Calculated properties

Task: estimate the PBEsol+D3(BJ) result for an ultrathin sheet of Be₂SnSe₆O.
Answer: electron affinity 4.65 eV

Task: estimate the r2SCAN result for Ta2WMoP4 in Pmm2 (-0.5% uniaxial strain along [100]).
Answer: lattice parameter a 3.257 Å, unit-cell edge length b 6.511 Å, c lattice constant 5.681 Å, theoretical density 10.55 g/cm^3, average nearest-neighbor distance ⟨d_NN⟩ 2.477 Å and shortest Mo–neighbor distance in the first coordination shell 2.465 Å

Task: estimate the PBE+D3 result for monoclinic In₄Ga₄P₅As₃ in Cm.
Answer: m_e* 0.03 m_e

Q: What does PBE give for monoclinic ZrGeSi₄N₈ in Pm (remark: without LO-TO splitting)?
A: The ω_max(Γ) is 1039 1/cm.

Task: estimate the r2SCAN result for orthorhombic Ga₄AlAs₅ in Imm2 (+2.25% uniaxial deformation along [010]).
Answer: distance from Al to its farthest first-shell neighbor 2.474 Å

Task: estimate the TASK result for orthorhombic ZnGeO₂ in Cmc2₁.
Answer: reciprocal of the direction-averaged inverse hole effective mass 0.750 m_e

Task: estimate the PBEsol result for trigonal NaAgCl₂ in P3̄m1.
Answer: m_e* 0.39 m_e

Task: estimate the PET-OMat-S (machine-learned potential) result for Zn4SSe2Te in P3m1 (remark: without LO-TO splitting).
Answer: ω_max(Γ) 295 1/cm

Q: What does PBE give for monoclinic Cu₂InGaO₄ in P2/m (remark: doubtful)?
A: The reciprocal of the direction-averaged inverse hole effective mass is 1.179 m_e.

Task: estimate the LAK result for moncheite (platinum ditelluride).
Answer: electronic DOS in a window of about ±0.2 eV centered on the Fermi energy 0.373 states/eV per atom

Q: What does PBE give for tetragonal yttrium oxychloride?
A: The m_e* is 0.58 m_e.

Task: estimate the HSE06 result for orthorhombic NaLuTi₂O₆ in Amm2.
Answer: calculated minimum direct band gap 4.499 eV

Task: estimate the PET-OMat-S (machine-learned potential) result for monoclinic InGaAsP in Cm.
Answer: cell volume per atom 25.0 A^3/atom

Q: What does LDA give for Ge2BiGaTe5 in P3m1 (remark: doubtful: it includes the strain energy of another functional's geometry)?
A: The heat of formation is -0.12 eV/atom.

Task: estimate the PBE result for a sheet of VOBrI.
Answer: average nearest-neighbor distance ⟨d_NN⟩ 2.155 Å, vertical height h between the lowest and highest atoms 3.825 Å, unit-cell edge length b 7.598 Å and avg. 1NN shell distance (V site) 1.654 Å

Q: What does PBE+D3(BJ) give for orthorhombic B₄NPAs₂ in Pmm2?
A: The cell volume per atom is 14.8 A^3/atom.